Calculated properties

Within r2SCAN, a complex of an interstitial hydrogen atom and a hafnium-for-silicon substitution (H_i–Hf_Si) in alpha-quartz SiO2 (P3_221) (charge -1, atom: Si with 4 O at 1.63 to 1.67 Å and 1 H at 1.77 Å, 1.8 Å from the defect) is found to have a ground-state Bader charge of Si of 3.19 e and a Δq_Bader(Si) relative to the pristine bulk of -0.04 e.
A surface Si atom (bonded to 4 Si, and to Si of the adsorbate; 1.7 Å below the adsorbate-free surface's top heavy atom) beside reacted SiCl2 (split into ClSi (on Si) and Cl (on Si)) on clean Si(100)-p(2×2) surface with asymmetric dimers (at a coverage of 0.85/nm²) was studied in r2SCAN on r2SCAN+rVV10 geometries (remark: other products may be lower), where its Bader charge on Si in the ground state equals -0.37 e and its Bader charge on Si in the core-hole state, including the charge of the hole equals -1.41 e.